We ran r2SCAN on AsCdPSi (No. 9) and found that its largest longitudinal e is 0.14 C/m², its largest longitudinal d is 1.4 pC/N, its largest shear d is 3.4 pC/N, its size of hydrostatic d is 0.2 pC/N, its largest longitudinal g is 12.0 mV m/N and its largest thickness coupling k2 is 0.1 %.
When Bi$_{3}$FO$_{14}$Se$_{5}$ (No. 4) is calculated with r2SCAN, the largest longitudinal e is 0.13 C/m², the largest longitudinal d is 3.5 pC/N, the largest shear d is 11.3 pC/N, the size of hydrostatic d is 0.0 pC/N, the largest longitudinal g is 26.6 mV m/N and the largest thickness coupling k2 is 0.2 %.